formula; symmetry; method; result
Sr₂Ga₃; Fdd2; r2SCAN meta-GGA; resistivity × MFP, worst axis 39.0 ×10⁻¹⁶ Ω m²
La₂FeRu₃; R3̄m; r2SCAN meta-GGA; "resistivity × MFP, worst axis 17.5 ×10⁻¹⁶ Ω m²; spin polarization of the current -10 %"